crystal	symmetry	system	method	remark	result
MoBr2_ad on the Si termination of tetragonal MoSi2(112) already bearing O adatoms at an areal density of 12.1 nm⁻²	-	1.24 nm² cell	rev-vdW-DF2	the surface itself rearranges; a bond is so stretched that an adsorbate may be little more than its pieces; the layer has a lower arrangement that the search missed; may include a further rebuilding of the surface	shortest bond from adsorbate Mo to surface Si 2.45 Å; shortest bond from adsorbate Mo to surface Mo 2.78 Å; shortest bond from adsorbate Br to surface Si 2.26 Å; Mo-Br bond length within the adsorbate 2.44 Å
zinc blende SiGe	F-43m	vanadium interstitial, an ordered alloy, net spin 2 μB at charge +1 and 1 μB at charge 0, in a metastable form at charge +1	HISS + one-dimensional multiphonon theory with HSE06 coupling	a lower electronic state was found; the spin is unsure; the carrier changes its orbital on the way; from an extrapolated curve; near or past the s-wave limit, so it only shows fast capture; such values missed their lab check badly, and real capture can be far faster	direct multiphonon capture cross-section at 300 K (electron capture at charge +1) 1.4e-13 cm²
polar orthorhombic (Pca21) Hf0.5Zr0.5O2 with Ga on 12.5% of the cation sites and Ta on 12.5% of the cation sites	-	stress-free, one quasi-random Hf12Zr12Ga4Ta4O64 cell, single domain, axis 1 the long one and 3 along the polarization as counted from fluorite	HSE06 hybrid DFT	not checked against measurements; the polar phase is strongly distorted; uncertain, as one strain is very soft	piezoelectric constant d31 -34.8 pm/V; piezoelectric constant d32 -1.2 pm/V; piezoelectric constant d15 -40.4 pm/V; piezoelectric constant d24 4.2 pm/V
reactant complex of the gas-phase abstraction Ru(EtCp)(dmpd) + CH3 → Ru(cyclo[C(CHCH3)CHCHCHCH])(dmpd) + CH4	-	doublet; dmpd: 2,4-dimethylpentadienyl	PW6B95-D3(BJ)//ωB97X-D3(BJ)	not checked against measurements	enthalpy at 298 K relative to the separated reactants -2.6 kJ/mol
hydroxylated monoclinic HfO2(-111) slab with surface densities of 2.3 terminal OH, 2.3 bridging OH and 2.3 H2O per nm²	-	etch step *Hf + *OH + HBr(g) → *Hf-Br + H2O(g) (HBr turning OH into H2O), 1.31 nm² cell	rev-vdW-DF2//r2SCAN+rVV10	not checked against measurements	reaction energy (from the separated reactants to the separated products) -0.45 eV; reaction energy (from the separated reactants to the adsorbed products, before desorption) -1.45 eV; desorption energy of the gaseous product 1.00 eV
Sc-substituted polar orthorhombic ZrO2 with Sc on 6.25% of cation sites and 1.56% of the O sites vacant to compensate it	-	(001) film at -1% biaxial strain, one quasi-random Zr30Sc2O63 cell, uniform polarization reversal through the tetragonal structure	HSE06 on r2SCAN+rVV10 geometries	-	calculated band gap (at the transition state) 5.37 eV
Mo_Al substitutional defect at the (101) symmetric [010]-tilt grain boundary in θ-CuAl2	-	one solute atom per 0.92 nm²	RPBE	not checked against measurements; a lower structure of the clean boundary exists	segregation energy from a substitutional site in bulk CuAl2 (negative if bound) (most stable site) -0.27 eV
the gas-phase dissociative electron attachment e⁻ + TiF4(SMe2) → TiF4⁻ + Me2S	-	-	r2SCAN-D4//ωB97X-D3(BJ)	not checked against measurements	thermochemical threshold energy at 0 K -0.57 eV
InGaZnO4 in a low-density amorphous state at 5.53 g/cm³	-	24 Ga atoms, defect-free, quenched sample 7	LAK on r2SCAN geometries	such values missed their lab check; a learned potential made the glass	mean size of the quadrupole coupling C_Q of ⁷¹Ga (over all) 17.6 MHz; mean size of the quadrupole coupling C_Q of ⁷¹Ga (over the 18 bonded to 4 O) 17.9 MHz; mean size of the quadrupole coupling C_Q of ⁷¹Ga (over the 5 bonded to 5 O) 13.9 MHz
elementary step Ru(CH3)* + O* → Ru(CH2)* + OH* on Ru(0001)	-	-	harmonic transition-state theory on rev-vdW-DF2	this method missed its lab check on barriers	log10 of the forward rate constant in s⁻¹ (200 °C, per site at unit coverages) -2.3; log10 of the forward rate constant in s⁻¹ (300 °C, per site at unit coverages) 0.1; log10 of the forward rate constant in s⁻¹ (400 °C, per site at unit coverages) 1.8; log10 of the backward rate constant in s⁻¹ (300 °C, per site at unit coverages) 6.8
clean Si(001)-2×1, with its top layer of Ge	-	reaction S (adatom) + Ge (top layer) → S (top layer) + Ge (adatom) (incorporation of an adatom), 2.36 nm² cell	HSE06-D3(BJ)//r2SCAN+rVV10	not checked against measurements	incorporation energy (negative if favourable) -0.36 eV
F in place of O in the a-HfO2 stack between Ti3AlC(001) electrodes	-	1.8 Å from the electrode's outer plane at interface 1, at a site bonded to 1 Al + 2 Hf, 7.2×10¹³ per cm²	GGA-PBEsol	one site in one model	number of Bader electrons that the electrode gains from the defect 0.27; Bader charge of the F atom -0.92 e
wurtzite gallium nitride	P6_3mc	iridium substituting for gallium (IrGa), net spin 1 μB at charge +1 and 2 μB at charge 0	HSE06 hybrid DFT	-	transition level above valence band (+1/0) 1.92 eV; transition level below conduction band (+1/0) 1.29 eV
CoH(PF3)* dissociation to CoH* + PF3* on CoSi2(111)-Si	-	-	RPBE//rev-vdW-DF2	the barrier may be too low, as DFT didn't follow the whole path	activation barrier from the adsorbed reactant 1.36 eV
Al(C2H5)Cl2 adsorbed on the Al-terminated RuAl(100) surface	-	-	rev-vdW-DF2	-	shortest bond from adsorbate Al to surface Ru 2.55 Å; shortest bond from adsorbate Al to surface Al 2.80 Å; shortest bond from adsorbate Cl to surface Al 2.37 Å; Al-C bond length within the adsorbate 1.99 Å; C-C bond length within the adsorbate 1.53 Å; Al-Cl bond length within the adsorbate 2.35 Å
monoclinic ZrO2 (P21/c)	-	clamped to the polar phase's (101) plane at -3% biaxial strain, in its own lowest orientation	r2SCAN meta-GGA	not checked against measurements; the monoclinic phase is strongly distorted	shortest edge of the pseudocubic cell 4.920 Å; middle edge of the pseudocubic cell 5.242 Å; longest edge of the pseudocubic cell 5.499 Å